First-principles data

isolated Pt adatom at the B-type step (triangular microfacet) on Ir(111) | RPBE (remark: the same calculation in r2SCAN+rVV10 missed its lab check on barriers) | upper-terrace diffusion barrier (hopping): 0.273 eV | step-edge diffusion barrier (hopping along the step's foot): 0.765 eV | hopping barrier for interlayer transport down the step, measured from the upper-edge site: 0.389 eV | ESB for a descending hop (descent transition state relative to terrace transition state): -0.105 eV | step-down diffusion barrier via atomic exchange, relative to the upper-edge site: 1.049 eV | Ehrlich-Schwoebel (ES) barrier, exchange mechanism, as descent saddle minus terrace saddle: 0.555 eV
isolated Hf adatom at the B-type step (triangular microfacet) on Ag(111) | RPBE (remark: the same calculation in r2SCAN+rVV10 missed its lab check on barriers; the adatom is metastable, as it's lower once it enters or rearranges the surface) | upper-terrace diffusion barrier (hopping): 0.038 eV | step-edge diffusion barrier (hopping along the step's foot): 0.119 eV | hopping barrier for interlayer transport down the step, measured from the upper-edge site: 0.733 eV | ESB for a descending hop (descent transition state relative to terrace transition state): 0.695 eV | step-down diffusion barrier via atomic exchange, relative to the upper-edge site: 0.041 eV | Ehrlich-Schwoebel (ES) barrier, exchange mechanism, as descent saddle minus terrace saddle: 0.003 eV
isolated Pd adatom at a close-packed step edge of Rh(100) | r²SCAN+rVV10 (remark: this method missed its lab check on barriers; the program warned about an electronic state; the slab's magnetism may be an artefact) | upper-terrace diffusion barrier (hopping): 0.820 eV | step-edge diffusion barrier (hopping along the step's foot): 0.528 eV | hopping barrier for interlayer transport down the step, measured from the upper-edge site: 1.143 eV | ESB for a descending hop (descent transition state relative to terrace transition state): 0.372 eV | step-down diffusion barrier via atomic exchange, relative to the upper-edge site: 1.308 eV | Ehrlich-Schwoebel (ES) barrier, exchange mechanism, as descent saddle minus terrace saddle: 0.538 eV
isolated Al adatom at the A-type step (square microfacet) of Zn(0001) | DFT-PBEsol (remark: the same calculation in r2SCAN+rVV10 missed its lab check on barriers; the adatom is metastable, as it's lower once it enters or rearranges the surface) | upper-terrace diffusion barrier (hopping): 0.025 eV | step-edge diffusion barrier (hopping along the step's foot): 0.178 eV | hopping barrier for interlayer transport down the step, measured from the upper-edge site: 0.128 eV | ESB for a descending hop (descent transition state relative to terrace transition state): 0.102 eV | step-down diffusion barrier via atomic exchange, relative to the upper-edge site: 0.019 eV | Ehrlich-Schwoebel (ES) barrier, exchange mechanism, as descent saddle minus terrace saddle: -0.006 eV
isolated Fe adatom at a close-packed step edge of Ni(100) | r²SCAN+rVV10 (remark: this method missed its lab check on barriers) | upper-terrace diffusion barrier (hopping): 0.717 eV | step-edge diffusion barrier (hopping along the step's foot): 0.469 eV | hopping barrier for interlayer transport down the step, measured from the upper-edge site: 1.234 eV | ESB for a descending hop (descent transition state relative to terrace transition state): 0.734 eV | step-down diffusion barrier via atomic exchange, relative to the upper-edge site: 0.793 eV | Ehrlich-Schwoebel (ES) barrier, exchange mechanism, as descent saddle minus terrace saddle: 0.293 eV